Simulation summary

triclinic SnAgBaNaTeS3 [P1, no. 1] / SCAN (remark: doubtful: it includes the strain energy of another functional's geometry) / mixing enthalpy with respect to I-4 NaBaAgSnS4 and I-4 NaBaAgSnTe4 16.21 meV per atom
NaBaAgSnTe2S2 [C2] / PBEsol (remark: doubtful: the cell and its end members may not have kept one structure) / mixing enthalpy with respect to I-4 NaBaAgSnS4 and I-4 NaBaAgSnTe4 18.56 meV per atom